According to r²SCAN, Mg2PtSn2 (space group P-1) has a plasma energy ħω_p of 4.44 eV, a square root of the mean-square Fermi velocity of 6.85 ×10⁵ m/s, a ρλ of 18.8 ×10⁻¹⁶ Ω m², a ħω_p,min of 3.39 eV, a largest intraband plasma frequency of 5.19 eV and a ρ × λ (best axis) of 15.1 ×10⁻¹⁶ Ω m². According to r²SCAN, Ti2Co3Sn (space group P-3m1) has a plasma energy ħω_p of 1.75 eV, a square root of the mean-square Fermi velocity of 2.60 ×10⁵ m/s, a ρλ of 45.3 ×10⁻¹⁶ Ω m², a ħω_p,min of 1.67 eV, a largest intraband plasma frequency of 1.88 eV and a ρ × λ (best axis) of 38.4 ×10⁻¹⁶ Ω m².